Computed values

Crystal & Symmetry & System & Method & Remark & Result \\
\hline
bare Al(111) & - & C atom (bonded to H, O and 2 C) of intact adsorbed AlMe2(OiPr), coverage 0.91 per nm² & r2SCAN on r2SCAN+rVV10 geometries & - & Bader charge of C (ground state) 0.49 e; Bader charge of C (with the core hole, counting its charge) -0.60 e; adsorbate's gain of Bader electrons with the core hole (which overstates the charge transfer) 0.61 \\
hydroxylated monoclinic ZrO$_{2}$ ($\bar{1}$11) facet with 4.5 μ-OH groups per nm² & - & C atom (bonded to 3 H and C; one of 6 alike) of intact adsorbed SiH2(NHtBu)2, adsorbed at an areal density of 0.75/nm² & r2SCAN on r2SCAN+rVV10 geometries & a bond of the surface opens & Bader charge of C (ground state) 0.01 e; Bader charge of C (with the core hole, counting its charge) -1.09 e; adsorbate's gain of Bader electrons with the core hole (which overstates the charge transfer) 0.12; range of the initial-state C 1s shifts over the like atoms (highest less lowest) 0.46 eV \\
β-Si$_{3}$N$_{4}$(0001) (6.0 OH/nm², 6.0 NH/nm²) & - & C atom (bonded to H, 2 C and Mg; one of 10 alike) of intact adsorbed MgCp2, adsorbed at an areal density of 0.67/nm² & r2SCAN on r2SCAN+rVV10 geometries & the surface is metastable, as it has a lower form & Bader charge of C (ground state) -0.15 e; Bader charge of C (with the core hole, counting its charge) -1.29 e; adsorbate's gain of Bader electrons with the core hole (which overstates the charge transfer) 0.07; range of the initial-state C 1s shifts over the like atoms (highest less lowest) 0.67 eV \\
amorphous Al2O3 with 7.2 OH per nm² & - & C atom (in a molecule with no bond to the surface; bonded to H, 2 C and Ru; C-C 1.44 to 1.52 Å, C-Ru 2.15 Å; one of 4 alike) of intact adsorbed (benzene)(1,3-cyclohexadiene)ruthenium, coverage 0.90 per nm² & r2SCAN on r2SCAN+rVV10 geometries & one small patch, and a learned potential made the glass; the surface is metastable, as it has a lower form & Bader charge of C (ground state) -0.10 e; Bader charge of C (with the core hole, counting its charge) -1.13 e; adsorbate's gain of Bader electrons with the core hole (which overstates the charge transfer) 0.07; range of the initial-state C 1s shifts over the like atoms (highest less lowest) 0.48 eV \\
bare, unpassivated (110) NiAl & - & C atom (bonded to H and 2 C; one of 5 alike) of intact adsorbed phenol, adsorbed at an areal density of 1.08/nm² & r2SCAN on r2SCAN+rVV10 geometries & - & Bader charge of C (ground state) -0.08 e; Bader charge of C (with the core hole, counting its charge) -1.25 e; adsorbate's gain of Bader electrons with the core hole (which overstates the charge transfer) 0.65; range of the initial-state C 1s shifts over the like atoms (highest less lowest) 0.25 eV \\
hydroxylated hexagonal La2O3(0001), with 10.0 OH per nm² & - & C atom (in C4H10Al; bonded to 2 H, C and Al; one of 2 alike) of the adsorbed product of the step O-H* + AlEt3 → O-AlEt2* + C2H6, coverage 0.83 per nm² & r2SCAN on r2SCAN+rVV10 geometries & one of several forms of this termination; the surface is metastable, as it has a lower form; the product may have lower forms; a little less sure, as it converged slowly & Bader charge of C (with the core hole, counting its charge) -1.27 e; adsorbate's gain of Bader electrons with the core hole (which overstates the charge transfer) 0.12 \\
4H-SiC & #186 & defect pair of substitutional vanadium on the silicon site and a carbon self-interstitial, 4H, q = +3, Si site (4 × C at 1.88–1.89 Å) & DFT (r2SCAN) & - & Bader charge of C (one atom 0.9 Å from the defect's centre) -0.49 e; Bader charge of C (one atom 1.5 Å from the defect's centre) -1.46 e; Bader charge of C (mean over 2 atoms 2.1 Å from the defect's centre, the lower in value of 2 sorts there) -2.22 e; Bader charge of C (one atom 2.1 Å from the defect's centre, the higher in value of 2 sorts there) -1.56 e; Bader charge of Si (one atom 2.9 Å from the defect's centre) 2.53 e; Bader charge of C (one atom 2.9 Å from the defect's centre) -2.58 e \\
TiN(111), with a full layer of NH in the places of the next N & - & C atom (in C9H21O3Ti; bonded to H, O and 2 C; one of 3 alike) of the adsorbed product of the step N-H* + Ti(OiPr)4 → N-Ti(OiPr)3* + iPrOH, coverage 1.08 per nm² & r2SCAN on r2SCAN+rVV10 geometries & an idealized termination; the product may have lower forms & Bader charge of C (ground state) 0.59 e; range of the initial-state C 1s shifts over the like atoms (highest less lowest) 0.05 eV \\